DFT-LDA gives V2S2SeTe (space group P3m1, #156) a density of states N(E) averaged over approximately EF ± 0.2 eV of 0.969 states/eV per atom and a max. atomic spin moment ms of 0.000 Bohr magnetons. r2SCAN meta-GGA predicts that Mg2CdWTe6 (space group Imm2, #44) (remark: doubtful) has a density of states N(E) averaged over approximately EF ± 0.2 eV of 0.124 states/eV per atom.